DFT results

## O_i in amorphous InGaZnO4 generated with a cooling rate of 270 K/ps, at a site where it rests at charge 0 as a peroxide ion, with O bonded to In at 2.16 Å, In at 2.19 Å, Zn at 2.37 Å, and O bonded to Zn at 1.96 Å, Zn at 2.06 Å
r²SCAN results
remark: a learned potential made the glass; not checked against measurements, and a related check on crystals missed; a single hole may be bound too weakly; one site in one model; a lower form of another sort isn't counted
effective Hubbard correlation energy U of the defect: -0.38 eV